Computed values

- Mn2Fe [C2/c]: DFT (r2SCAN) manganese 3d occupation number per atom 5.6, centroid of the occupied Mn 3d PDOS (EF = 0) -3.09 eV, iron 3d occupation number per atom 6.8, centroid of the occupied Fe 3d PDOS (EF = 0) -2.40 eV
- CaSc₂TiO₆ [R3, no. 146]: hybrid DFT (HSE06) calculated smallest valence-to-conduction band separation at the same k-point 5.24 eV, calculated SOC-corrected band gap 5.20 eV
- C₁₆H₁₄CoN₈ [P2₁/c, no. 14]: r2SCAN+rVV10 μ_0M_s 0.086 T
- Ag₃CoCl₂F₆ [P1̄, no. 2]: r2SCAN+U minimum Co–F interatomic distance 1.81 angstrom, minimum Ag–F interatomic distance 2.12 angstrom, minimum Ag–Cl interatomic distance 2.44 angstrom
- ThZnAsN [R3̄m, no. 166]: DFT (r2SCAN) n-type DOS effective mass 0.50 m0, CB effective density of states at 300 K 8.8e+18 cm^-3, E_CB2 − E_CB1 0.40 eV, valence-band hole effective mass 0.51 m0, effective hole mass for density of states calculations 1.2 m0, Nv at 300 K 3.3e+19 cm^-3
- Ba2PdPH [P21/m]: r2SCAN+rVV10 CBM effective mass 0.68 m0
- La₃Mg₇Pt₄ [C2/m, no. 12]: DFT (r2SCAN) modulus of elasticity in shear 22.0 GPa, Young's modulus E 59.6 GPa, ν 0.36, mass per unit volume 7.28 g/cm^3, B 68.4 GPa, universal anisotropy index A^U 0.84
- Ca₃PtIn₃Ge₂ [P6̄2m, no. 189]: DFT (r2SCAN) intensity reflection coefficient at 450 nm 56 %, intensity reflection coefficient at 550 nm 59 %, intensity reflection coefficient at 633 nm 51 %, intensity reflection coefficient at 650 nm 50 %
- TiAuGaAl [Pmmm]: DFT (r2SCAN) gallium 4p occupation number per atom 2.4, centroid of the occupied Ga 4p PDOS (EF = 0) -3.86 eV, aluminum 3p occupation number per atom 2.3, centroid of the occupied Al 3p PDOS (EF = 0) -4.16 eV
- TiNb₅C₅ [C2/m, no. 12]: DFT (r2SCAN) real part of the dielectric constant at a wavelength of 633 nm 5.3, absorptive part ε2 of the complex permittivity for 633 nm light 22
- KTi2Br7 [P21/m]: r2SCAN+U+rVV10 mean atoms-in-molecules (AIM) basin volume for K 24.8 Å³, mean atoms-in-molecules (AIM) basin volume for Ti 10.3 Å³, mean atoms-in-molecules (AIM) basin volume for Br 35.9 Å³
- BaCaS₂ [P6₃/mmc, no. 194]: r2SCAN+rVV10 ∂Eg/∂p -27.8 meV/GPa, calculated slope of Eg versus the natural logarithm of volume 1.46 eV, calculated volume deformation potential of the minimum direct band gap 0.91 eV, B 52.6 GPa